Calculated properties

formula; space group; case; method; remark; result
4H-CSi; -; W in an interstitial position, total spin moment of 0 μB in the +2 charge state and 1 μB in the +1 charge state; HISS; this method missed its lab check; "transition level above valence band (+2/+1) 1.48 eV; transition level below conduction band (+2/+1) 2.20 eV"
wurtzite CdSe; P6_3mc, hexagonal; Ru substituting for Cd; r²SCAN+rVV10 with HSE06 band edges; "spin-orbit coupling matters here, and is left out; less sure for a partly filled d or f shell"; "transition level above valence band (+2/+1) 0.54 eV; transition level below conduction band (+2/+1) 1.04 eV; transition level above valence band (+1/0) 0.90 eV; transition level below conduction band (+1/0) 0.69 eV"
hexagonal GaN; -; N antisite on the Ga site, total spin moment of 1 μB in the +3 charge state and 0 μB in the +2 charge state; HISS; this method missed its lab check; "transition level above valence band (+3/+2) 0.74 eV; transition level below conduction band (+3/+2) 3.32 eV"
single interstitial Ru atom in a-HfSiO4; -; energetically preferred site of each cell, arithmetic mean over cells; DD-PBE0 on r²SCAN geometries; "not checked against measurements; a learned potential made the glass"; "transition level above valence band (+4/+3) 1.62 eV; transition level above valence band (+3/+2) 2.80 eV; transition level above valence band (+2/+1) 4.27 eV; transition level above valence band (+1/0) 4.76 eV; transition level above valence band (0/-1) 5.23 eV"
α-BeO; -; P substituting for Be; r²SCAN with HSE06 band edges; the host's gap may be too narrow; "transition level above valence band (+1/0) 5.72 eV; transition level below conduction band (+1/0) 3.84 eV; transition level above valence band (0/-1) 6.00 eV; transition level below conduction band (0/-1) 3.57 eV; transition level above valence band (-1/-2) 6.88 eV; transition level below conduction band (-1/-2) 2.68 eV"
zinc-blende BP; F-43m; interstitial Si; G0W0@r²SCAN + r²SCAN relaxation energies; "a lower state may be missing; an unsure finite-size correction; not converged with the cell's size; not checked against measurements"; transition level above valence band (+2/0) 0.89 eV
β-N4Si3; P6_3/m, hexagonal; complex formed by a vacant N site and Ge substituting for Si, 3-fold Si-coordinated N site, mean distance 1.74 Å, total magnetic moment 0 μB for q = +1 and 1 μB for q = 0, metastable configuration for q = 0; HSE06; -; "transition level above valence band (+1/0) 3.45 eV; transition level below conduction band (+1/0) 2.31 eV"
α-quartz O2Si; P3_221, trigonal; Pd substituting for Si, μ_tot(q = -1) = 1 μB, μ_tot(q = -2) = 0 μB, q = -2 in a metastable atomic configuration; DD-r²SCAN; a lower state was found; "transition level above valence band (-1/-2) 6.72 eV; transition level below conduction band (-1/-2) 3.86 eV"